{"formula": "YIn3B4O12", "sg": "R32", "case": "at 16 GPa", "xc": "HSE", "calculated smallest direct gap [eV]": 6.152}
{"formula": "C₄HN₅", "sg": "P2₁/c", "xc": "HISS", "calculated smallest direct gap [eV]": 5.639, "hole mass (harmonic mean over directions) [m_e]": 4.392}
{"formula": "cubic ScK₃F₆", "xc": "rSCAN", "calculated smallest direct gap [eV]": 7.165}
{"formula": "Ag₂PbGeS₃Se", "sg": "P2₁", "xc": "TPSS", "calculated smallest direct gap [eV]": 1.054}
{"formula": "NaYSSe", "sg": "R3m", "xc": "DFT-LDA", "calculated smallest direct gap [eV]": 2.685}
{"formula": "Cd₂Hg₂MgTe₅", "sg": "R3m", "case": "with the lattice vectors of MgHg₂Zn₂Te₅", "xc": "r²SCAN", "calculated smallest direct gap [eV]": 0.648}
{"formula": "NiPtTi₂Si₂", "sg": "R3m", "case": "-1.2% axial strain in the [112̄0] direction", "xc": "GGA-PBEsol", "calculated smallest direct gap [eV]": 1.200}
{"formula": "MgPb3S3Se", "sg": "R3m", "case": "+4.5% biaxial strain in the (0001) plane", "xc": "GGA-PBEsol", "calculated smallest direct gap [eV]": 0.380}
{"formula": "PbC₂O₄", "sg": "C2/c", "case": "under biaxial strain of +1.6% in the (010) plane, other dimensions fixed", "xc": "r2SCAN+rVV10", "calculated smallest direct gap [eV]": 3.274}
{"formula": "Ag₂BaSiO₃Se", "sg": "Cmm2", "xc": "HSE", "calculated smallest direct gap [eV]": 1.656, "hole mass (harmonic mean over directions) [m_e]": 1.136}
{"formula": "LiGaO2", "sg": "R-3m", "expt.": "LiGaO2 (orthorhombic, Pna21): band gap = 5.6 eV", "xc": "DD-r2SCANH", "calculated smallest direct gap [eV]": 5.905}
{"formula": "Ca₂Sr₂Sb₂S", "sg": "I4/mmm", "case": "with the lattice vectors of Sr₂Ca₂Sb₂Se", "xc": "r2SCAN+rVV10", "calculated smallest direct gap [eV]": 1.468}
{"formula": "SrLiBi", "sg": "P-6m2", "xc": "HSE", "calculated smallest direct gap [eV]": 0.935, "hole mass (harmonic mean over directions) [m_e]": 0.339, "shear modulus (Hill average) [GPa]": 21.53, "Young's modulus (Hill average) [GPa]": 52.21, "elastic constant C11 [GPa]": 72.29, "elastic constant C12 [GPa]": 16.80}
{"formula": "In₄CdP₄S", "sg": "R3m", "case": "(0001) biaxial strain, ε = +1%", "xc": "HSE", "calculated smallest direct gap [eV]": 1.298, "energy relative to the unstrained cell [meV/atom]": 2.110, "mean in-plane stress, positive in tension [GPa]": 1.338}
{"formula": "CaSr₂Br₆", "sg": "C2/m", "case": "under uniaxial strain of +1.5% in the [001] direction, other dimensions fixed", "xc": "r2SCAN0", "calculated smallest direct gap [eV]": 6.497}
{"formula": "TiMnO3", "sg": "R3c", "case": "at 2.5 GPa", "xc": "r²SCAN", "calculated smallest direct gap [eV]": 1.606}